DFT results

| Compound | Symmetry | Theory | Remark | Calculated max. energy gap near EF [eV] | Calculated HOMO-LUMO energy gap ΔEHL [eV] | Highest spin moment of any atom [μ_B] |
|---|---|---|---|---|---|---|
| trigonal ZrVI6 | P-31m, #162 | HSE06+D3(BJ) | not the ground state | 1.555 | 1.555 | 2.709 |